Simulation summary

Al2GaNi4Y (No. 166) by HISS → density of states within about 0.2 eV of the Fermi energy 0.280 states/eV per atom
YNbN2 (P63/mmc) by GGA-PBEsol → density of states within about 0.2 eV of the Fermi energy 0.021 states/eV per atom, Hill shear modulus 169.8 GPa, Young's modulus (Voigt–Reuss–Hill average) 416.1 GPa, C11 458.4 GPa, C12 145.1 GPa, C13 137.3 GPa